DFT results

[rev-vdW-DF2] one zinc atom incorporated on the ruthenium sublattice of RuAl at 4.3 Å below the aluminum-terminated (100) face: vertical offset of Zn above the highest atoms of the clean substrate = -4.29 angstrom, off-site relaxation distance of zinc = 0.01 angstrom, d_min(Zn–Al) = 2.69 angstrom, d_min(Zn–Ru) = 2.92 angstrom, atoms-in-molecules (AIM) charge of zinc = -0.38 e, Δr_max (host atoms) = 0.11 angstrom
[rev-vdW-DF2] Zn_Rh in the outermost atomic layer of Rh(110): vertical offset of Zn above the highest atoms of the clean substrate = 0.10 angstrom, off-site relaxation distance of zinc = 0.10 angstrom, d_min(Zn–Rh) = 2.66 angstrom, atoms-in-molecules (AIM) charge of zinc = 0.35 e, Δr_max (host atoms) = 0.02 angstrom
[rev-vdW-DF2] Cu(111) slab with a single Zn-for-Cu substitution at 4.1 Å depth: vertical offset of Zn above the highest atoms of the clean substrate = -4.13 angstrom, off-site relaxation distance of zinc = 0.01 angstrom, d_min(Zn–Cu) = 2.56 angstrom, atoms-in-molecules (AIM) charge of zinc = 0.22 e, Δr_max (host atoms) = 0.03 angstrom
[rev-vdW-DF2] one zinc atom incorporated substitutionally on the silicon sublattice of tetragonal MoSi2 at 2.3 Å below the Mo/Si-terminated (110) surface: vertical offset of Zn above the highest atoms of the clean substrate = -2.25 angstrom, off-site relaxation distance of zinc = 0.03 angstrom, d_min(Zn–Si) = 2.55 angstrom, d_min(Zn–Mo) = 2.67 angstrom, atoms-in-molecules (AIM) charge of zinc = 0.05 e, Δr_max (host atoms) = 0.14 angstrom
[rev-vdW-DF2] substitutional Zn at the Co site 0.9 Å below the Co/Si-terminated CoSi(100) surface, Zn shifts off the site during geometry optimization: vertical offset of Zn above the highest atoms of the clean substrate = 0.58 angstrom, off-site relaxation distance of zinc = 1.44 angstrom, d_min(Zn–Si) = 2.41 angstrom, d_min(Zn–Co) = 2.58 angstrom, atoms-in-molecules (AIM) charge of zinc = 0.20 e, Δr_max (host atoms) = 0.25 angstrom